Simulation summary

Calculations on BaY$_{15}$Pt$_{16}$P$_{16}$ [Fmm2, No. 42] (temperature: 1200) with PET-MAD yield a thermal expansion anisotropy (α$_{max}$ − α$_{min}$ along the cell axes) from 300 K to 1200 K in MD with a universal potential of 2.8 10⁻⁶/K.

With PET-MAD, we obtain for Sc$_{4}$Ga$_{2}$O [I4/mmm, No. 139] (temperature: 1200) a thermal expansion anisotropy (α$_{max}$ − α$_{min}$ along the cell axes) from 300 K to 1200 K in MD with a universal potential of 4.6 10⁻⁶/K.

Calculations on TiPd$_{4}$In$_{3}$ [I4/mmm, No. 139] (temperature: 1200) with PET-MAD yield a thermal expansion anisotropy (α$_{max}$ − α$_{min}$ along the cell axes) from 300 K to 1200 K in MD with a universal potential of 6.5 10⁻⁶/K.